- TaSbO₄ [Pnna, #52]: r²SCAN formation energy -2.42 eV/atom
- Sr2NbO4 [I4/mmm]: r²SCAN+rVV10 density 5.44 g/cm³, energy above competing phases 22 meV/atom, cohesive energy 6.25 eV/atom, states at Fermi level 0.23 per eV per atom
- Hf₃NaN₄ [C2/m, #12], (311̄)-oriented surface: r²SCAN work function 2.04 eV
- Co₂BaGe₂ [I4/mmm, #139]: r²SCAN magnetic moment 0.00 μB/atom
- Al₃Zr₅N [P6₃/mcm, #193], interstitial F atom: r²SCAN volume that one added F atom takes up 10.1 Å³, change of the cell's net moment with one F atom added 0.00 μB
- Fe7PtN2 [P4/mmm]: r²SCAN magnetic moment 1.96 μB/atom
- Ga₅Fe₆ [C2/m, #12]: r²SCAN largest atomic moment 2.74 μB, magnetisation 1.20 T, size of the spin polarisation at Fermi level 42 %, lead of parallel spins over the best other order 83 meV per magnetic atom
- Nd3Si6N11 [P4bm]: r²SCAN volume 12.3 Å³/atom
- Y₂GeP [Cmcm, #63]: HSE theoretical band gap 0.00 eV
- Na₂Se₂O₇ [P1̄, #2], start: r²SCAN: G₀W₀@r²SCAN least direct gap by G0W0 from r2SCAN 6.89 eV, excess of the least direct gap over the band gap by G0W0 from r2SCAN 0.10 eV
- NiPdSi2 [Pmn21]: r²SCAN shear modulus 72 GPa, Young's modulus 189 GPa
- Ca2Mn3O8 [C2/m], (31-1) surface: r²SCAN adsorption energy of CO on a metal or metalloid ion -0.32 eV
- RuNi₃₁Mo₁₆ [Fmm2, #42]: r²SCAN shear modulus 102 GPa, Young's modulus 271 GPa
- In₂SiSe [I4̄2d, #122], (110)-oriented surface: r²SCAN+rVV10 surface energy 0.67 J/m2
- Nb₈GaPr₇O₃₂ [C2, #5]: r²SCAN density 5.99 g/cm³, energy above competing phases 47 meV/atom
- Mg2GaPN4 [Pmn21], neutral N vacancy, N-rich: r²SCANh formation energy 3.95 eV
- MoGa₁₆Bi₈S₃₁ [P1, #1]: r²SCANh (remark: the magnetic order is undecided) magnetic moment 0.07 μB/atom
- BaNiF6 [R-3m], start: r²SCAN: GW (G₀W₀@r²SCAN) theoretical band gap 5.08 eV
- Y₂SiTe [R3̄m, #166]: r²SCAN+rVV10 bulk modulus 65 GPa
- kesterite Ag2ZnGeS4 [I-4]: HSE volume 21.8 Å³/atom
- In₇PdAg₈Te₈Se₈ [C2, #5]: r²SCAN+rVV10 theoretical band gap 0.00 eV
- ordered BeSn₀.₅Si₀.₅As₂ [I4̄, #82], Sn-on-Si antisite defect: the study of a defect (r²SCAN, against HSE06's band edges) defect's formation energy in mid-gap, under the growth that favours it 0.05 eV, defect's formation energy in mid-gap on its cheapest site, under the growth that favours it 0.05 eV
- Cd₄Au₂Ac [P4₂/mnm, #136], (211)-oriented surface: r²SCAN surface energy 0.77 J/m2
- Ge: DFT-LDA formation energy 0.00 eV/atom